Calculated properties

At the HSE06 hybrid DFT level, a defect pair of aluminum replacing hafnium and fluorine replacing oxygen (Al_Hf–F_O) in ferroelectric orthorhombic hafnia (charge -1, spin 1/2, on the O site with 3 Hf at a mean 2.10 Å, about C1 symmetry, nucleus: Al with 5 O at 1.89 to 2.00 Å and 1 F at 1.94 Å, part of the defect, 3.94 Å from the atom with the most spin) (remark: this charge is never the stable one; the electron may be partly the host's own; the isotropic part lacks core polarization) shows an isotropic hyperfine parameter a for ²⁷Al of -1.20 MHz and a b(²⁷Al) = (A_∥ − A_iso)/2 of -0.34 MHz.
According to PBEsol on HSE06 geometries, a defect pair of boron replacing aluminum and a nitrogen vacancy (B_Al–V_N) in wurtzite aluminum nitride (charge +2, spin 1/2, about Cs symmetry, nucleus: Al with 4 N at 1.88 to 1.91 Å, 3.0 Å from the atom with the most spin, mean of 2 alike) (remark: the isotropic part lacks core polarization) has an isotropic hyperfine parameter a for ²⁷Al of 13.0 MHz and a b(²⁷Al) = (A_∥ − A_iso)/2 of 0.86 MHz.